[r2SCAN] HgAl2Ga2Sb4Te (Pm): enthalpy of formation = -0.22 eV atom⁻¹
[PBEsol] Mg₂NiAg (P4/mmm, no. 123), (110) surface, 19.5 Å slab: surface energy per unit area = 1.16 J/m^2
[r²SCAN+rVV10] Zr₃FeAl₃Si₂ (P6̄2m, no. 189), (101̄0) surface, 22.8 Å slab: surface energy per unit area = 1.78 J/m^2
[r²SCAN+SOC] Ti₃Rh₂Pt₂ (C2/m, no. 12), (001) surface, 18.8 Å slab: calculated band gap = 0.00 eV
[PET-OMat-S (machine-learned potential)] LuScO2 (R-3m), (11-20) surface, 5.2 Å film: surface energy per unit area = 1.06 J/m^2
[HSE06] RhPd4Zn5 (P4/mmm), (101) surface, 5.9 Å film (remark: doubtful: it includes the strain energy of another functional's geometry): surface energy per unit area = 1.71 J/m^2
[HSE06] Hf₄VN₄ (I4/m, no. 87), (100) surface, 3.4 Å slab: vacuum work function = 2.72 eV
[SOGGA] BaPt4Ge12 (Im-3), Cu substituting for Pt, 1 in 8: DOS within ~0.4 eV of EF = 0.469 states/eV per atom
[HSEsol] Sc₆As₂P₃S (P1̄, no. 2), Y-for-Sc substitution (Y_Sc) (next to 1 As, 3 P and 2 S), sublattice concentration 1/18: DOS within ~0.4 eV of EF = 0.159 states/eV per atom
[PBEsol] Hf₂ZrS₄Se₂, neutral Hf vacancy (V_Hf) (site 2 of 2) in a sheet, supercell of 36 atoms (remark: doubtful: the moment doesn't fit the electron count, so bands are partly filled on this k-mesh): net spin magnetization integrated over the cell = 0.926 μ_B, highest spin moment of any atom = 0.153 μ_B
[HSE06] Fe4Pt (I4/m), Zn substituting for Pt, 1 in 5: DOS within ~0.4 eV of EF = 0.315 states/eV per atom, spin polarization P close to the Fermi level = -28.03 %, net spin magnetization integrated over the cell = 61.38 μ_B, highest spin moment of any atom = 3.179 μ_B
[r2SCAN] BiAs2S4 (P1), Te substituting for Bi (site 1 of 2), 1 in 4: calculated largest energy gap near the Fermi level = 1.280 eV, calculated E_gap (HOMO-LUMO) = 0.000 eV
[optB88-vdW] Sr₂Ag₄In₃Al (P4̄m2, no. 115), neutral Ag-on-In antisite (Ag_In) (4-fold site), 30-atom supercell, elemental reference states (remark: doubtful: it includes the strain energy of another functional's geometry): formation energy E_f = 0.29 eV
[BEEF-vdW] Cu₂FeAlO₄ (P3̄m1, no. 164), (112̄0) surface, 7.0 Å slab: highest spin moment of any atom = 3.905 μ_B
[HSE12s] Ca₂ScAg₃ (P4/mmm, no. 123), Pd-for-Ag substitution (Pd_Ag) (13-fold site), doped with 16.7% palladium (remark: doubtful: the k-mesh, or the interpolation on it, may be too coarse): DOS within ~0.4 eV of EF = 0.576 states/eV per atom
[PBEsol] ZrTiO₄ (P4̄2₁m, no. 113), (100) surface, 7.1 Å slab: average nearest-neighbor distance ⟨dNN⟩ = 1.912 Å, slab thickness between the outermost nuclei = 6.726 Å, min. internuclear distance = 1.815 Å
[WC] Ga₂Al₃P₃Sb₂ (Imm2, no. 44), (100) surface, 8.1 Å slab: ionization potential = 5.16 eV
[r²SCAN+D3(BJ)] In7AsSb6 (R3m), neutral Sb vacancy (site 5 of 6), 42-atom cell, from the pure elements (remark: doubtful: it includes the strain energy of another functional's geometry): formation energy E_f = 2.79 eV
[HSE06] AuAg (P-3m1) (remark: doubtful: it includes the strain energy of another functional's geometry): enthalpy of formation = -0.01 eV atom⁻¹; vs experimental value: Ag0.5Au0.5 (alloy, Fm-3m): formation enthalpy -0.95 kcal/mol, or -0.0412 eV/atom (solid solution)
[HSE06] CaTaGe (P4/nmm): DOS within ~0.2 eV of EF = 0.394 states/eV per atom
[r2SCAN] Sc2In3GaN6 (C2/m), neutral N vacancy (next to 4 In and 2 Sc), 36-atom cell, from the pure elements: formation energy E_f = 2.45 eV
[r²SCAN+SOC] Ta₃B₄ (Immm, no. 71), Pb-for-Ta substitution (Pb_Ta) (7-fold site), sublattice concentration 1/15: DOS within ~0.4 eV of EF = 0.269 states/eV per atom
[MACE-MPA-0 (machine-learned potential)] Zr₂TiNi₄Ge₄ (Immm, no. 71): bulk modulus = 155 GPa
[HSE06] In₄Ga₂N₅As (P1, no. 1), neutral Ga interstitial (Gaᵢ), supercell of 24 atoms (remark: doubtful: a label or description may not fit the structure that was computed): DOS within ~0.4 eV of EF = 0.119 states/eV per atom